DFT results

compound; space group; system; method; remark; result
Ba2CuAsO; P21/m; at 300 K; r2SCAN+rVV10; -; "frequency below which heat is carried in 100 nm grains (50%) 50 cm-1; frequency below which heat is carried in 100 nm grains (90%) 103 cm-1"
perovskite KZnF3; Pm-3m, cubic; -; r²SCAN; -; isochoric specific heat at 298 K 0.694 J/(g K)
CoGaTeO6; P42nm, tetragonal; -; r2SCAN+U; -; "mean phonon frequency (Co) 340 cm-1; mean phonon frequency (Ga) 241 cm-1; mean phonon frequency (Te) 262 cm-1; mean phonon frequency (O) 512 cm-1"
LaAlGe; I41md, tetragonal; mobile electrons; HSE06+SOC; -; "highest power factor over relaxation time (300 K) 21 ×10¹⁰ W/(m K² s); highest power factor over relaxation time (600 K) 56 ×10¹⁰ W/(m K² s); highest power factor over relaxation time (900 K) 71 ×10¹⁰ W/(m K² s)"
TaMoN; P4/nmm, tetragonal; mobile electrons; r2SCAN+SOC; The undoped crystal's own electrons and holes change the coefficient by 10 μV/K or more up to 10²¹ per cm³ at 300 K, up to 10²¹ at 600 K and up to 10²¹ at 900 K, and the second set's often at heavier doping and lower temperature too. Those values, of which some even have their sign reversed, hang on the overlap, and on giving electrons and holes the same relaxation time. r2SCAN can close a real gap. HSE06 gives these bands no gap; "Seebeck coefficient at 900 K (doping 1e+18 per cm³) 7 μV/K; Seebeck coefficient at 900 K (doping 1e+19 per cm³) 7 μV/K; Seebeck coefficient at 900 K (doping 1e+20 per cm³) 7 μV/K; Seebeck coefficient at 900 K (doping 1e+21 per cm³) 10 μV/K"
ordered Mg0.75Zn0.25Pd; I4/mmm, tetragonal; -; r²SCAN; -; "resistivity rise at 300 K 0.36 % per K; resistivity at 77 K 0.71 μΩ cm; resistivity of 8nm wire along best of three axes at 300 K 11 μΩ cm; current weighted mean free path at 300 K 34 nm; Drude lifetime at 300 K 27 fs; electronic thermal conductivity by Wiedemann Franz at 300 K 190 W/(m K)"
La4Te3S4; C2/m, monoclinic; -; r2SCAN+SOC; -; undoped Seebeck coefficient (900 K) -894 μV/K
TiCu2; Cmcm, orthorhombic; -; r²SCAN; -; "percent change of axes for 1 percent of volume (a) 0.37; percent change of axes for 1 percent of volume (b) 0.27; percent change of axes for 1 percent of volume (c) 0.35"
Sr2GeSe3; C2/c, monoclinic; -; r2SCAN+rVV10; "has imaginary modes; without LO-TO splitting"; highest zone-center phonon 187 cm⁻¹
SrCaZnSbP; Cmc21, orthorhombic; mobile electrons; HSE06+SOC; -; "Seebeck coefficient at 600 K (doping 1e+18 per cm³) -539 μV/K; Seebeck coefficient at 600 K (doping 1e+19 per cm³) -366 μV/K; Seebeck coefficient at 600 K (doping 1e+20 per cm³) -174 μV/K; Seebeck coefficient at 600 K (doping 1e+21 per cm³) -36 μV/K"
Ag3AsS4; Pmn21, orthorhombic; Ag 3d5/2 photoelectron line; HSE; -; binding energy from the valence band top 364.96 eV
Ba5Sb2O10; Cmc21; -; r²SCAN; has imaginary modes; "electronic permittivity 3.76; refractive index 1.94; birefringence 0.085; reflectance below the gap 0.102; electronic polarisability 33.3 Å³ per formula unit; highest polar longitudinal frequency 735 cm-1"
CuGa2AsTe2; I-4m2, tetragonal; -; r2SCAN+rVV10; -; "rms displacement at 298 K (Cu, c) 0.120 Å; rms displacement at 298 K (Cu, perpendicular to c) 0.120 Å; rms displacement at 298 K (Ga, c) 0.102 Å; rms displacement at 298 K (Ga, perpendicular to c) 0.100 Å; rms displacement at 298 K (As, c) 0.096 Å; rms displacement at 298 K (As, perpendicular to c) 0.091 Å"
Cu2FeGeS4; I-42m; -; r²SCAN; -; "mean on site force constant (Cu) 71 N/m; mean on site force constant (Fe) 126 N/m; mean on site force constant (Ge) 221 N/m; mean on site force constant (S) 156 N/m"
Sr3Ga2N4; Pnna, orthorhombic; -; r²SCAN; -; "electron Frohlich coupling 1.38; electron polaron binding 58 meV; electron polaron mass 0.36 m_e; mean longitudinal polar phonon 42 meV"
KHg(CN)2Cl·H2O; Pnma, orthorhombic; -; r2SCAN+rVV10; -; "mean phonon frequency (K) 113 cm-1; mean phonon frequency (Hg) 71 cm-1; mean phonon frequency (C) 664 cm-1; mean phonon frequency (O) 344 cm-1; mean phonon frequency (N) 499 cm-1; mean phonon frequency (H) 1638 cm-1"